As8O13 in R3m, gap: G0W0 | the Bethe-Salpeter equation (on r2SCAN's bands, from G0W0's gap) | theoretical lowest dipole-allowed excitonic transition energy (using the G_0W_0 gap): 5.10 eV